DFT results

When the first transition state in the aqueous oxidation of the Si-As bond of SiH2(OH)-AsH2 (a cluster model of arsenic-doped silicon) by H2O2 with NH3 (3 further explicit waters, etchant at 1 mol/L, its parts already together, multistep oxidation; at this point: Si-O forms and H transfer) is calculated with ωB97M-V/SMD//B3LYP-D4, the WBI of the Si–As bond to the leaving group is 0.93, the q_IAO(central Si) is 0.96 e, the partial charge on the leaving arsenic from intrinsic atomic orbital analysis is -0.12 e and the Si-O WBO (bond being formed) is 0.18.